Calculated properties

At the DFT-r2SCAN level, Th₂C₃ (thorium sesquicarbide) (#220) shows a density of 10.56 g/cm³, a cohesive energy of 7.32 eV/atom and a states at Fermi level of 0.37 per eV per atom.
According to DFT-r2SCAN, Cu₂₁OTe₁₆ (#6) has a density of 7.14 g/cm³, an energy above competing phases of 37 meV/atom, a cohesive energy of 3.27 eV/atom and a states at Fermi level of 0.37 per eV per atom.
At the DFT-r2SCAN level, a (1 1 2)-oriented surface of Li₂AuAlSb₂ (#122) (remark: may be polar) shows a surface energy of 0.41 J/m2.
At the r²SCAN, with independent particles level, half-Heusler TaIrGe (gap: own, wavelength: 365, period: 100, width: 30, height: 150) shows a film's refractive index n at 365 nm of 4.42 and a film's extinction coefficient k at 365 nm of 3.20.
According to DFT-r2SCAN, a (2 0 1)-oriented surface of Ta₂IrB₂ (#127) has a surface energy of 2.77 J/m2.
At the DFT-HSE06 level, Y₅Bi₂O₆F₉ (#7) (temperature: 300) shows a lattice thermal conductivity along c at 300 K by the Boltzmann equation in HSE06 of 1.72 W/(m K).
At the DFT-r2SCAN level, Ta₃Ge₂ (#127) shows a density of 13.87 g/cm³, an energy above competing phases of 77 meV/atom, a cohesive energy of 6.65 eV/atom and a states at Fermi level of 0.53 per eV per atom.
At the r²SCAN+rVV10 with the gap of HSE06, with independent particles level, Ag₃Ru₄Te₈SBr (#4) shows a film's extinction coefficient k at 365 nm of 2.28 and a film's refractive index n at 365 nm of 3.82.